Computed values

Gd₃YO₆ (space group R3̄) | HISS | computed largest energy gap near the Fermi level: 6.197 eV | computed energy gap between occupied and unoccupied states: 6.197 eV | max. atomic spin moment ms: 6.918 Bohr magnetons
LaAlSe₃ (space group C2/m) | DSH | computed largest energy gap near the Fermi level: 2.330 eV | computed energy gap between occupied and unoccupied states: 2.330 eV